Computed values

At the rev-vdW-DF2 level, NbOCl₃ (P4̄2₁m, no. 113) (+3.6% uniaxial strain along [100]) (remark: doubtful) shows a hole effective mass m_h* harmonically averaged over directions of 2.692 m0. According to PBE+D3(BJ), WMo₃S₇Se (P3m1, no. 156) (+1% biaxial strain in the (0001) plane) has a hole effective mass m_h* harmonically averaged over directions of 0.853 m0, an E_strained − E_unstrained of 3.004 meV/atom and a mean in-plane normal stress in the tension-positive convention of 2.687 GPa. According to GGA-PBE, quartz (SiO₂) (P3₂21, no. 154) (at 3 GPa) (remark: doubtful) has a hole effective mass m_h* harmonically averaged over directions of 3.204 m0. At the GGA-PBEsol level, InAl₂As₂Sb (Imm2, no. 44) (-3% uniaxial strain along [001]) shows a hole effective mass m_h* harmonically averaged over directions of 0.128 m0. According to GGA-PBEsol, Zn₅S₄Se (Cm, no. 8) has a hole effective mass m_h* harmonically averaged over directions of 0.351 m0. At the r²SCAN level, Pb₃Ti₂SnO₉ (Pm, no. 6) (+2.25% biaxial strain in the (001) plane, other dimensions held) shows a hole effective mass m_h* harmonically averaged over directions of 0.694 m0, an E_strained − E_unstrained of 11.60 meV/atom and a mean in-plane normal stress in the tension-positive convention of 6.216 GPa. According to GGA-PBE, T2-phase NaNbO₃ (+2% biaxial strain in the (110) plane) (remark: doubtful) has a hole effective mass m_h* harmonically averaged over directions of 1.723 m0. According to PBE+SOC, LiNbO₂ (P6₃/mmc, no. 194) (at 3 GPa) has a hole effective mass m_h* harmonically averaged over directions of 0.667 m0. According to DFT-LDA, Sr₂TiSnO₆ (P4/mmm, no. 123) (on the lattice of Ba2TiSnO6) (remark: doubtful) has a hole effective mass m_h* harmonically averaged over directions of 1.112 m0. According to GGA-PBE, CdZn₃S₄ (P3m1, no. 156) (+2.25% shear strain between [0001] and [11-20]) has a hole effective mass m_h* harmonically averaged over directions of 0.482 m0, an E_strained − E_unstrained of 0.778 meV/atom and a σ_shear of 0.518 GPa. At the GGA-PBE level, ScInN₂ (Pmm2, no. 25) (+0.75% biaxial strain in the (001) plane) (remark: doubtful) shows a hole effective mass m_h* harmonically averaged over directions of 0.488 m0. According to DFT-LDA, h-BN (P6₃/mmc, no. 194) (+1.5% biaxial strain in the (0001) plane) (remark: doubtful) has a hole effective mass m_h* harmonically averaged over directions of 0.911 m0. At the GLLB-SC level, a nanosheet of Pb₃GeSSe₂Te (+0.75% uniaxial strain along a shortest lattice vector) shows a hole effective mass m_h* harmonically averaged over directions of 0.276 m0. According to GGA-PBEsol, Ba₂LaTaO₆ (C2/m, no. 12) (+1% biaxial strain in the (001) plane) has a hole effective mass m_h* harmonically averaged over directions of 1.579 m0, an E_strained − E_unstrained of 1.594 meV/atom and a mean in-plane normal stress in the tension-positive convention of 1.728 GPa. According to GGA-PBEsol, LiCaAlF6 (P-31c) (remark: doubtful) has a hole effective mass m_h* harmonically averaged over directions of 7.468 m0. According to r²SCAN, Cu2InGaO4 (P-3m1) (+2.4% uniaxial strain along [1-100]) (remark: doubtful) has a hole effective mass m_h* harmonically averaged over directions of 2.801 m0. According to PBE+D3(BJ), HfZrS₄ (P3̄m1, no. 164) (+2.4% biaxial strain in the (0001) plane) has a hole effective mass m_h* harmonically averaged over directions of 0.674 m0, an E_strained − E_unstrained of 11.99 meV/atom and a mean in-plane normal stress in the tension-positive convention of 3.646 GPa. At the DFT-LDA level, Ti₂N₂O (Cmc2₁, no. 36) (remark: doubtful) shows a hole effective mass m_h* harmonically averaged over directions of 1.762 m0. According to GGA-PBE, MgCdSn₂O₆ (R3, no. 146) (at 8 GPa) has a hole effective mass m_h* harmonically averaged over directions of 2.229 m0. According to MS2, BaSrHf₂O₆ (P4/mmm, no. 123) (remark: doubtful) has a hole effective mass m_h* harmonically averaged over directions of 1.212 m0. According to DFT-LDA, a nanosheet of SnMgO₂ (+1% biaxial strain in its plane) (remark: doubtful: it relaxed to a cell whose proportions differ from the given one's by over 8%) has a hole effective mass m_h* harmonically averaged over directions of 1.401 m0, an E_strained − E_unstrained of 1.282 meV/atom and an average in-plane stress σ_2D (+ tensile, − compressive) of 1.659 N/m. At the GFN1-xTB (tight binding) level, GeSi₂N₄ (Cc, no. 9) (+1% uniaxial strain along [010]) (remark: doubtful) shows a hole effective mass m_h* harmonically averaged over directions of 2.789 m0. At the GGA-PBE level, BVO₄ (I4̄, no. 82) (+1.6% uniaxial strain along [110]) shows a hole effective mass m_h* harmonically averaged over directions of 2.173 m0. According to PW91, InAlN₂ (P4̄m2, no. 115) has a hole effective mass m_h* harmonically averaged over directions of 0.355 m0.